DFT results

the fifth intermediate in the aqueous cleavage of the Si-N bond of Si(NH2)3-NHSi(OH)3 (a cluster model of silicon nitride) by water (helped by H3PO4), 3 further explicit waters, etchant at 1 mol/L, associative path; at this point: adduct; ωB97M-V/SMD//B3LYP-D4; Wiberg bond index of the Si–N bond to the leaving group 0.66; intrinsic atomic orbital (IAO) charge on the Si center 1.73 e; IAO atomic charge on the departing N atom -1.21 e